According to DFT (PBEsol), Cu2HfP2 (space group P-3m1, No. 164) (remark: without LO-TO splitting) has a highest zone-center phonon frequency of 357 cm⁻¹.
According to DFT (r2SCAN), Nb3Ru4Sn (space group R-3m, No. 166) (remark: without LO-TO splitting) has a highest zone-center phonon frequency of 212 cm⁻¹.
At the PET-OMat-S (machine-learned potential) level, Hf8Ir4As3P (space group Cm, No. 8) (remark: without LO-TO splitting) shows a highest zone-center phonon frequency of 296 cm⁻¹.
At the PET-OMAD-S (machine-learned potential) level, LuWO4 (space group Cmmm) (remark: doubtful: it relaxed to a cell whose proportions differ from the given one's by over 8%; without LO-TO splitting) shows a highest zone-center phonon frequency of 779 cm⁻¹.